Computed values

r²SCAN+rVV10 predicts that LaBr3(ClO2)2 (P2/m) has a theoretical band gap of the free-standing monolayer of 1.35 eV.